Calculated properties

According to r²SCAN, Nb3N4 [I4/mmm] has an energy of formation of -1.2 eV per atom.
According to r²SCAN, orthorhombic Li₄Ca₁₈Ni₅Pd₉N₉ [Pmmm] has an energy of formation of -0.7 eV per atom.
At the r²SCAN+U level, monoclinic Y₂Cu₂O₅ [P2₁/m] shows a density of 5.14 g/cm³ and an energy above competing phases of 65 meV/atom.
At the r²SCAN+U level, trigonal Cu₉Mg₈Fe₃Sb₄O₂₇ [P321] shows a magnetisation with spins free to turn of 0.00 T and a net moment per magnetic atom with spins free to turn of 0.00 μB.
At the r²SCAN+U level, BaFe4O7 [Pmmn] shows a net moment of 0.0 μB per atom.
According to r²SCAN, tetragonal TaVNi₄ [P4/mmm] (remark: the magnetic order is undecided) has a net moment of 0.0 μB per atom.
According to r²SCAN+rVV10, RhSbTeO6 [P-1] has a volume of 12 Å³ per atom.
At the PBEsol+DMFT at 600 K with a fixed double counting, paramagnetic level, orthorhombic Th₂Fe₃Si₄ [Cmcm] (double counting: fixed, bands: pbesol, kelvin: 600) shows a paramagnet's gap by DMFT of 0.0 eV, a mass enhancement by DMFT of 1.23, an electronic heat capacity coefficient γ by DMFT, per formula unit of 18.3 mJ/(mol K²), a paramagnet's largest lasting local moment along one axis by DMFT of 0.29 μB and a largest instantaneous local moment along one axis by DMFT of 1.75 μB.
At the r²SCAN+rVV10 level, trigonal aluminum arsenate [P3₁21] shows an energy of formation of -2.2 eV per atom. Experiment gives it a formation enthalpy of -2.4721 eV/atom (298.15 K).
According to r²SCAN+rVV10, PtO(SO4) [P-1] has a volume of 11 Å³ per atom.
At the r²SCAN+rVV10 level, tetragonal Hg₂AuInTe₄ [I-42m] shows a density of 7.52 g/cm³, an energy above competing phases of 36 meV/atom, a cohesive energy of 2.45 eV/atom and a states at Fermi level of 0.00 per eV per atom.
At the r²SCAN level, orthorhombic Co₂HfGe [Pnma] shows a bulk modulus of 159 GPa.
At the r²SCAN+rVV10 level, Si3PCl [Pmn21] shows a shear modulus of 17 GPa and a Young's modulus of 43 GPa.
At the r²SCAN+U level, orthorhombic Li₃Mn(CO₃)₃ [Ama2] (remark: the magnetic order is undecided) shows a net moment of 0.2 μB per atom.
According to revTPSS, orthorhombic Fe₆Ga₂B [Pnnm] has a calculated band gap of 0.0 eV.
At the r²SCAN+rVV10 level, orthorhombic tin diselenide [Ibam] (non-spin-polarized) shows a density of 4.70 g/cm³ and a cohesive energy of 3.29 eV/atom. In experiments on SnSe2 (P-3m1), the cohesive energy is 3.03 eV per atom (heats of formation). In experiments on SnSe2 (trigonal, P-3m1), the density is 6.01 g/cm³.
At the r²SCAN+rVV10 level, a (01-12)-oriented rhombohedral KNbSe₂ surface [R3m] (remark: perhaps lowered by a distortion) shows a surface energy of 0.5 J/m².
According to r²SCAN, a (010)-oriented orthorhombic Ti₂MoC₃ surface [Pnma] has a surface energy of 1.4 J/m².
At the r²SCAN+rVV10 level, triclinic Rh₂WO₇ [P-1] (remark: the magnetic order is undecided) shows a largest atomic moment of 0.39 μB, a magnetisation of 0.00 T, a size of the spin polarisation at Fermi level of 0.00 % and a lead of parallel spins over the best other order of -1 meV per magnetic atom.
According to r²SCAN, a (111)-oriented orthorhombic CrMnFeC surface [Pna2₁] has a surface energy of 2.3 J/m².
According to r²SCAN+rVV10, tetragonal CuTiSbS₄ [I-42d] has a calculated band gap of 0.2 eV.
According to r²SCAN, Ta2Mn [I4/mmm] has a net moment of 0.0 μB per atom.
At the r²SCAN level, orthorhombic ZnSc₃HfNb₅N₁₀ [C222₁] shows a net moment of 0.0 μB per atom.
At the r²SCAN level, Zr3Mo2Co2Si2 [P-6m2] (remark: the magnetic order is undecided) shows a net moment of 0.4 μB per atom.
At the r²SCAN+rVV10 level, Cu2MnHfS4 [Pc] shows an energy of formation of -1.0 eV per atom.
At the r²SCAN+U level, NiPd2F6 [P21] shows a density of 5.48 g/cm³ and an energy above competing phases of 14 meV/atom.
According to r²SCAN, cubic Ca₆ZrSi₄ [P-43m] has an energy of formation of -0.4 eV per atom.
According to r²SCAN+U, Y2CuMnO5 [Pmn21] has a largest atomic moment of 3.25 μB, a magnetisation of 0.00 T and a lead of parallel spins over the best other order of -12 meV per magnetic atom.
At the r²SCAN+rVV10 level, tetragonal K₂SeI₆ [I4/m] shows an energy of formation of -0.7 eV per atom.
At the r²SCAN level, monoclinic B₅O₃N₃ [Cc] shows a density of 2.21 g/cm³, an energy above competing phases of 29 meV/atom and a cohesive energy of 6.77 eV/atom.
At the PBEsol+DMFT at 600 K with a fixed double counting level, Ti5Co2NiC5 [Pmma] (double counting: fixed, bands: pbesol, kelvin: 600) shows a magnetic ions' share of the states at the poorer edge of the gap by DMFT, taken as 0 if there is no gap or a wide band sets it of 0.00 %.
At the r²SCAN level, orthorhombic La₂HfO₅ [Pnma] shows a volume of 16 Å³ per atom.